{"formula": "gas-phase RuF5···Al(C2H5)3 adduct formed prior to ligand exchange to Ru(C2H5)F4 and Al(C2H5)2F", "case": "quartet PES", "xc": "ωB97M-V//ωB97X-D3(BJ)", "remark": "not checked against measurements", "enthalpy at 298 K with respect to the infinitely separated reactants [kJ/mol]": -283.2}
{"formula": "post-reactive complex for MoOCl3 + SiH2Cl2 → MoO(SiHCl2)Cl2 + HCl (silylation, gas phase)", "case": "doublet spin state", "xc": "r²SCAN-D4//ωB97X-D3(BJ)", "remark": "not checked against measurements", "enthalpy at 298 K with respect to the infinitely separated reactants [kJ/mol]": 51.4}
{"formula": "pre-reaction complex of the gas-phase protolysis RuCl4 + (CH3)3CNH2 → Ru((CH3)3CNH)Cl3 + HCl", "case": "multiplicity: singlet", "xc": "PBE0-D3(BJ)//ωB97X-D3(BJ)", "remark": "not checked against measurements; a ground state's spin is unsure; spin-contaminated", "enthalpy at 298 K with respect to the infinitely separated reactants [kJ/mol]": -114.3}
{"formula": "the reactant complex of the gas-phase ligand exchange AlH(CH3CH(CH3)O)(CH3) + AlH3 → AlH2(CH3CH(CH3)O) + AlH2(CH3)", "case": "singlet", "xc": "PW6B95-D3(BJ)//ωB97X-D3(BJ)", "remark": "not checked against measurements", "enthalpy at 298 K with respect to the infinitely separated reactants [kJ/mol]": -194.1}
{"formula": "the reactant complex of the gas-phase oxidative addition Rh(acac) + SiHCl3 → RhH(SiCl3)(acac)", "case": "triplet; acac: acetylacetonate", "xc": "PBE0-D3(BJ)//ωB97X-D3(BJ)", "remark": "not checked against measurements; a ground state's spin is unsure", "enthalpy at 298 K with respect to the infinitely separated reactants [kJ/mol]": -84.0}
{"formula": "the reactant complex of the gas-phase ligand exchange SnH2(CH3)2 + AlH3 → SnH3(CH3) + AlH2(CH3)", "case": "singlet", "xc": "r²SCAN-D4//ωB97X-D3(BJ)", "remark": "not checked against measurements", "enthalpy at 298 K with respect to the infinitely separated reactants [kJ/mol]": -48.8}